First-principles data

Q: What does r2SCAN+rVV10 give for the reaction HfCp(NMe2)3 → Hf(C5H5)(NMe2)2* + NMe2* (HfCp(NMe2)3 = (cyclopentadienyl)tris(dimethylamido)hafnium) on monoclinic HfO2(-111) hydroxylated to 2.3 OH/nm² at terminal sites and 2.3 OH/nm² at bridging sites (surface cell area 1.31 nm²) (remark: this method missed its lab check on barriers)?
A: The ΔE‡ (from the adsorbed state) is 0.50 eV and the ΔE_TS (vs. separated reactants) is -1.00 eV.

Task: estimate the transition-state theory on optB88-vdW//r2SCAN+rVV10 result for HfCl4 adsorbed on a full inhibitor layer of butanethiol (bound by BuSH → C4H9S* + ½ H2; 5.9 per nm²) on bare Cu(100) surface (1.01 nm² slab cell, gas phase at 10 Pa) (remark: not checked against measurements; with estimated vibrations).
Answer: log10 of the fractional coverage of physisorbed or chemisorbed intact molecules in equilibrium with the gas at 250 °C, not counting reactions -9.1

Task: estimate the r2SCAN+rVV10 result for the reaction Hf(NMe2)4 → C8H23HfN4* + H* (by C-H scission; Hf(NMe2)4 = tetrakis(dimethylamido)hafnium) at a full inhibitor layer of aniline (bound by aniline → C6H6N* + H*; 3.6 per nm²), less one molecule per cell, on clean CoSi2(111) terminated by a Si-Co-Si trilayer (surface cell area 1.10 nm²) (remark: an unconfirmed saddle).
Answer: Bader charge of the reacting Si atom at the transition state 0.51 e, Bader charge of the reacting C atom at the transition state 0.55 e and Bader charge of the reacting H atom at the transition state -0.14 e

Task: estimate the transition-state theory on HSE06-D3(BJ)//r2SCAN+rVV10 result for the reaction C4H11O3Si* + H2 → Si(nBu)(OH)3 + H* at a full inhibitor layer of butyltrihydroxysilane (bound by Si(nBu)(OH)3 + OH* → SiC4H11O3* + H2O; 3.6 per nm²) on amorphous Al2O3 with 7.2 OH/nm² (1.11 nm² slab cell, gas phase at 10 Pa) (remark: r2SCAN+rVV10 missed its lab check on layers' densities and losses; one patch of a glass that a learned potential made; the slab has a lower form).
Answer: log₁₀ of the net reaction rate per surface site (s⁻¹) at 150 °C, side reactions ignored -24.8, log₁₀ of the net reaction rate per surface site (s⁻¹) at 250 °C, side reactions ignored -19.5, log₁₀ of the net reaction rate per surface site (s⁻¹) at 350 °C, side reactions ignored -16.0 and log₁₀ of the net reaction rate per surface site (s⁻¹) at 450 °C, side reactions ignored -13.6

Task: estimate the r2SCAN+rVV10 result for MoOCl4 adsorbed on Si(100)-(2×1) surface with one OH and one H per dimer and all OH groups aligned on one side of the row (surface cell area 1.18 nm²) (remark: an electron probably moves on adsorption).
Answer: change in the cell's dipole moment on adsorption (positive if its positive end points outward) -1.13 e Å, ΔE_ZPE of adsorption 0.02 eV and harmonic-limit adsorption entropy at 250 °C, 1 bar -174 J/(mol K)

Task: estimate the transition-state theory on rev-vdW-DF2//r2SCAN+rVV10 result for the reaction MoCl5 → MoCl4* + Cl* at a full inhibitor layer of butanethiol (bound by BuSH + OH* → C4H9S* + H2O; 3.8 per nm²), less one molecule per cell, on amorphous RuO2 film on Ru(0001) bearing 3.8 OH/nm² (model of the native oxide on Ru) (1.57 nm² slab cell, gas phase at 10 Pa) (remark: not checked against measurements; from a constrained structure, not a true saddle; its electronic state is in doubt; one patch of a glass that a learned potential made; the adsorbed precursor is ionized, so this holds only at about one per cell; the product can fall back, so it assumes a further step that takes 1 s; the reference layer relaxed to a lower form; the top may be a constrained point on the way into the layer; with estimated vibrations).
Answer: log₁₀ of the net reaction rate per surface site (s⁻¹) at 250 °C, side reactions ignored -5.1, log₁₀ of the net reaction rate per surface site (s⁻¹) at 400 °C, side reactions ignored -7.2 and log₁₀ of the net reaction rate per surface site (s⁻¹) at 550 °C, side reactions ignored -8.6

Q: What does transition-state theory on rev-vdW-DF2//r2SCAN+rVV10 give for the reaction O-H* + Ru(tmm)(CO)3 → O-Ru(CO)3(tmm·H)* (Ru(tmm)(CO)3 = tricarbonyl(trimethylenemethane)ruthenium) on hydroxylated rutile SnO2(110), with 4.7 terminal OH and 4.7 bridging OH per nm² (1.29 nm² cell, gas at 10 Pa) (remark: this method missed its lab check on sticking probabilities; a lower path may exist; other bonds change too; sensitive to the slab's thickness; the product can fall back, so it assumes a further step that takes 1 s)?
A: The log₁₀ of the net reaction rate per surface site (s⁻¹) at 150 °C, side reactions ignored is -13.5, the log₁₀ of the net reaction rate per surface site (s⁻¹) at 250 °C, side reactions ignored is -13.5, the log₁₀ of the net reaction rate per surface site (s⁻¹) at 350 °C, side reactions ignored is -13.6 and the log₁₀ of the net reaction rate per surface site (s⁻¹) at 450 °C, side reactions ignored is -13.6.

Task: estimate the transition-state theory on rev-vdW-DF2//r2SCAN+rVV10 result for the reaction Ru(cymene)(chd) → Ru(cymene)* + chd (Ru(cymene)(chd) = (1,3-cyclohexadiene)(p-cymene)ruthenium) on amorphous TiO2 with 4.1 OH/nm² (1.46 nm² slab cell, gas phase at 10 Pa) (remark: this method missed its lab check on sticking probabilities; a higher saddle may lie on the way; a lower path may exist; a spin crossing wasn't calculated; one patch of a glass that a learned potential made; the saddle covers only part of the step).
Answer: log₁₀ of the net reaction rate per surface site (s⁻¹) at 150 °C, side reactions ignored -11.8, log₁₀ of the net reaction rate per surface site (s⁻¹) at 250 °C, side reactions ignored -9.7, log₁₀ of the net reaction rate per surface site (s⁻¹) at 350 °C, side reactions ignored -8.3 and log₁₀ of the net reaction rate per surface site (s⁻¹) at 450 °C, side reactions ignored -7.3